binary-encounter-Bethe (BEB) theory on G0W0 levels//ωB97X-D3(BJ) gives gaseous GeH3(SiH3) (name: (silyl)germane) (remark: this method missed its lab check) a peak value of the total electron ionisation cross-section Q_ion of 9.70 Å².
r2SCAN+rVV10//rev-vdW-DF2 gives the reaction Cu(dmap)2* → Cu(dmap)* + dmap* on Al-terminated θ-CuAl2(001) precovered with 10.9 O per nm² (1.83 nm² cell, dmap: 1-dimethylamino-2-propoxide) (remark: the same calculation in rev-vdW-DF2 missed its lab check on clean surfaces' barriers; the surface itself rearranges; the layer rearranges into a higher form than its reference, and a lower one may exist; an adsorbed state may be short-lived; it may split as it lands; the layer has a lower arrangement that the search missed) an Ea from the adsorbed reactant of 0.54 eV.
HSE06 gives Mg on Hf's site next to Ta on Hf's site in HfZrO4 (Pc) (polar orthorhombic phase, Hf and Zr in alternate (001) planes, charge -2, spin 1/2, about C1 symmetry, nucleus: Mg with 6 O at 2.07 to 2.30 Å, part of the defect, 3.59 Å from the atom with the most spin) (remark: the isotropic part lacks core polarization) an A_iso(²⁵Mg) of 0.01 MHz and an anisotropic ²⁵Mg hyperfine coupling constant b (A∥ = a + 2b) of -0.09 MHz.
harmonic transition-state theory on rev-vdW-DF2 predicts that the reaction Ir(cod)(Cp)* → Ir(cyclo[CCHCHCHCH])(cod)* + H* on Ir(211) precovered with 7.7 O per nm² (1.82 nm² cell, cod: 1,5-cyclooctadiene) (remark: this method missed its lab check on clean surfaces' barriers; the barrier may be too low, as DFT didn't follow the whole path; any barrier to entering the layer is left out; may be too fast, as any rise to the separated fragments isn't counted) has a log10 of the reactive sticking coefficient at 300 °C, neglecting site blocking by the layer of 0.0.
r2SCAN molecular dynamics predicts that a primary N recoil in gallium(III) nitride (GaN) (P63mc, #186) (wurtzite, coordinated by 4 Ga, 192-atom supercell at 0 K, recoil direction about 3° from [000-1] and 3° from the direction to a bonded neighbor, impact parameter 0.1 Å with the Ga atom 1.9 Å ahead) (remark: not checked against measurements; the pseudopotentials are a few % off in the closest collision; from the kinematics of one head-on collision with a free atom) has a threshold H ion energy for any lasting displacement damage of 283 eV, a threshold He ion energy for any lasting displacement damage of 102 eV, a threshold B ion energy for any lasting displacement damage of 72.0 eV, a threshold F ion energy for any lasting displacement damage of 72.5 eV, a threshold Ar ion energy for any lasting displacement damage of 92.1 eV and a threshold As ion energy for any lasting displacement damage of 133 eV.
LAK on r2SCAN geometries predicts that a Ga atom (neighbours O at 1.83, 1.89 and 1.91 Å; H at 1.60 Å; nearest metal Zn at 2.84 Å; 1.6 Å from the defect) at interstitial H (charge -1; as H on metal; nearest metals Ga at 1.6 Å, Zn at 1.8 Å, In at 2.5 Å, Zn at 2.7 Å and Ga at 3.1 Å) in amorphous oxide with a metal composition of In:Ga:Zn = 4:1:1 (remark: such values missed their lab check; a learned potential made the glass; usually not the lowest form at this charge; includes a lasting rearrangement of the glass) has a NQCC C_Q for Ga-71 of 31.4 MHz and an asymmetry ηQ of the quadrupole coupling tensor of 0.16.
r2SCAN ΔSCF on r2SCAN+rVV10 geometries gives a Ti atom (in I3Ti; bonded to 3 I, and to Cl of the surface) of reacted TiI4 (split into ClI3Ti (with Cl from the slab, with no bond to the surface) and I (on Si)) on dimerized Si(100) (2×1) with a monolayer of Cl, one on each dimer atom (surface coverage 0.85 nm⁻²) (remark: its lab check passed, but had no case like this; its calibration, in a metal, may not carry over; other products may be lower; less sure, as electrons probably drifted into a level that the hole pulls down; less sure for a transition metal in a compound) a Ti 2p3/2 binding energy (referenced to the vacuum level of the adsorbate-free surface, calibrated to one measured line) of 462.49 eV.
r2SCAN + transition-state theory predicts that amorphous indium gallium magnesium oxide (In:Ga:Mg = 1:1:1 in atomic ratio) with interstitial hydrogen (154-atom supercell, sample 5) (remark: a learned potential made the glass; the activation energy is too high, to judge by measurements on In-Ga-Zn oxides) has an Ea(D) of the defect (q = +1, 100–400 °C) of 1.81 eV and a log10 D0 (cm²/s), q = +1, 100–400 °C of 0.1.
HSE06 on r2SCAN geometries predicts that Ga-site-doped GaN (P63mc, [Zr]/([Zr]+[Ga]) = 6.25%, N_Zr = 2.7×10²¹ cm⁻³) (periodically repeated neutral dopants, lattice constants fixed at the undoped r2SCAN values, no SOC) (remark: not checked against measurements) has a computed band gap of the pristine host of 3.199 eV.
DD-PBE0 on HSE06 geometries gives Mg on Hf's site next to N on O's site in HfO2 (Pca21) (charge +2, spin 1/2, on the O site with 3 Hf at a mean 2.10 Å, about C1 symmetry, nucleus: Mg with 6 O at 1.93 to 2.36 Å and 1 N at 2.29 Å, part of the defect, 2.29 Å from the atom with the most spin) (remark: the electron may be partly the host's own; the isotropic part lacks core polarization) an A_iso(²⁵Mg) of 2.01 MHz and an anisotropic ²⁵Mg hyperfine coupling constant b (A∥ = a + 2b) of 0.18 MHz.
rev-vdW-DF2 predicts that the cleavage of H2O* into OH* and H* on the (111) face of rhodium predosed with 2.5 Me-amd per square nanometre (1.57 nm² cell, Me-amd: N,N'-dimethylacetamidinate) (remark: not checked against measurements) has a reaction energy for separately adsorbed reactants and products of 0.00 eV.
TASK predicts that N vacancy close to the Si(001)/Si3N4 interface (a-Si3N4 side of interface 1, d = 3.7 Å) (remark: one site in one model; shallow levels aren't counted) has a q(EF = E_VBM), Si of 1 e and a charge state of lowest formation energy at the Si conduction band minimum of -1 e.
HSE06 gives a nearest-neighbor Ca_Zr–Cl_O pair in monoclinic zirconium oxide (P21/c, #14) (charge -2, spin 1/2, on the O site with 3 Zr at a mean 2.09 Å, about C1 symmetry, nucleus: O with 4 Zr at 2.16 to 2.29 Å, 3.75 Å from the atom with the most spin) an isotropic ¹⁷O hyperfine constant A_iso of -0.82 MHz, an anisotropic ¹⁷O hyperfine coupling constant b (A∥ = a + 2b) of -2.39 MHz, a CQ(¹⁷O) of -0.49 MHz, an asymmetry of the EFG tensor of 0.65, a site spin magnetisation (Voronoi-cell integration) of 0.024 electrons and a local p-channel spin population (PAW-sphere projection) of 0.008 electrons.
r²SCAN gives a nearest-neighbor F_i–O_i pair in zinc-blende SiGe (F-43m, #216) (an ordered alloy, charge +1, Cs symmetry, local vibrational mode: the 3rd highest of 5, mainly a stretch of Ge-O) a harmonic wavenumber ν̃ of 575 cm⁻¹, a harmonic frequency calculated in the 64-atom host supercell with one k-point of 576 cm⁻¹, a harmonic LVM frequency with the defect's ¹⁶O replaced by ¹⁸O of 556 cm⁻¹ and a harmonic wavenumber for ²⁸Si → ³⁰Si substitution at a site 1.61 Å from the O atom of the defect of 569 cm⁻¹.
ωB97M-V/SMD//B3LYP-D4 gives the reaction in which H3PO4 cleaves the Ti–N bond of TiF3-NHTi(OH)3, a model fragment of an oxidised titanium nitride surface, in an aqueous medium (3 added explicit waters, c(etchant) = 1 mol/L, via initial addition of the new group to the metal) (remark: this method missed its lab check; no saddle was found, so a constrained structure stands in for it; includes the metal's uptake of water; the metal may hold too few waters; forms with a further bridge, which can be much lower, were left out) a relative electronic energy of TS2 (Ti-N scission, separated reactants as zero) of -157.5 kJ mol⁻¹.
r2SCAN+rVV10 gives one triplet O2 molecule in TiSi2O6 glass (at one cell's bottleneck, in a ring of 1 Ti, 7 Si and 8 O atoms, centred 1.69 Å from the nearest atom of the undisturbed glass, closest contact O to O 2.51 Å, at the transition state) (remark: a learned potential made the glass; the search can miss sites where the gas takes an electron or reacts) a highest harmonic frequency from the guest-only partial Hessian of 1610 cm⁻¹, a harmonic vibrational frequency of the guest's 2nd highest mode with the glass atoms frozen of 260 cm⁻¹, an ω_harm of the guest (3rd highest mode, fixed host) of 230 cm⁻¹, a guest harm. vib. freq. (4th highest, glass fixed) of 210 cm⁻¹ and a guest harm. vib. freq. (5th highest, glass fixed) of 170 cm⁻¹.
DD-PBE0 on HSE06 geometries predicts that a nearest-neighbor Mg_Si–O_i pair in β-trisilicon tetranitride (charge -1, spin 1/2, about Cs symmetry, nucleus: O with 1 N at 1.34 Å and 1 Mg at 2.25 Å, part of the defect and with the most spin) has an isotropic ¹⁷O hyperfine constant A_iso of -39.5 MHz, an anisotropic ¹⁷O hyperfine coupling constant b (A∥ = a + 2b) of -102 MHz, a CQ(¹⁷O) of 16.7 MHz and a site spin magnetisation (Voronoi-cell integration) of 0.596 electrons.
HSE06 gives a Si vacancy near the Si/Si0.75Ge0.25(001) interface, with the Si pseudomorphic (7.6 angstroms inside the Si0.75Ge0.25 from interface 1, at a site with 1 Ge and 3 Si bonds) (remark: one site in one model) a net spin polarization N↑ − N↓ in charge state +2 of 0.00 Bohr magnetons and a shortest interatomic distance across the vacant site, Si-Ge, for charge state q = +2 of 3.72 Å.
PBEsol on r2SCAN geometries gives Ta on Hf's site at the coherent twin boundary through the cations on (111) in HfN (Fm-3m) (remark: not checked against measurements; the reference site may not be converged) an E_seg at the site nearest the fault plane, negative for binding of -0.138 eV.
r²SCAN gives an O atom (bonded to 4 In; 3.27 Å from the defect) at interstitial H (charge -1; as a hydroxyl; nearest metals Ga at 2.6 Å, In at 2.7 Å, In at 2.7 Å, In at 2.8 Å and Ga at 3.0 Å) in amorphous indium gallium oxide with an atomic In:Ga ratio of 2:1 (remark: such values missed their lab check; a learned potential made the glass; it may ionize in a larger cell; metals trap two of the electrons, and in HSE06 such forms are almost never as stable as charge +1) a C_Q(¹⁷O) of 2.41 MHz and an asymmetry ηQ of the quadrupole coupling tensor of 0.87.
DD-PBE0 on HSE06 geometries predicts that a nearest-neighbor Ge_Y–O_i pair in cubic yttrium(III) oxide (charge 0, spin 1/2, on the Y site with 6 O at a mean 2.28 Å, about C1 symmetry, nucleus: Y with 7 O at 2.17 to 3.03 Å, 2.17 Å from the atom with the most spin) (remark: this charge is never the stable one) has a site spin magnetisation (Voronoi-cell integration) of -0.010 electrons.
RPBE predicts that Mn diffusion along the coincidence interface of Cu(111) with Mo(110) (matched at 10:8 surface cells, rotated by 5.3°, Mo strained by 0.3% and -1.7%) (remark: the same calculation in r2SCAN missed its lab check; an idealized interface) has a total activation energy for diffusion along [-101] of 1.61 eV, a total activation energy for diffusion along [1-21] of 1.61 eV, an activation energy difference relative to bulk diffusion, along the easiest direction of -0.04 eV and a difference between grain-boundary and bulk activation energies plus segregation energy (lowest-barrier direction) of -0.30 eV.
r2SCAN+rVV10 predicts that one In atom on free-standing monolayer 1H-MoS2 with two S vacancies, one in each face and as close as they can be, at 4% biaxial tension (where it lands, in a periodic sheet of 79 atoms) has an energy of the highest occupied state referenced to the atom-side vacuum level of -5.55 eV and a LUMO energy referenced to vacuum at the atom-bearing face of -4.96 eV.
r2SCAN+rVV10 predicts that the band of the umbrella of CH3 bonded to N (mixed with the antisymmetric deformation of CH3 bonded to N; 6 modes per cell) at the reacting site after the step C-H* + Hf(NMe2)4 → C-Hf(NMe2)3* + HNMe2 on diamond(111) with 1 ML of H (one on each surface C atom) (slab model with a cell area of 0.9 nm²) (remark: the product may have lower forms) has a harmonic wavenumber of the lowest mode in the band of 1416 cm⁻¹ and a highest harmonic frequency in the band of 1453 cm⁻¹.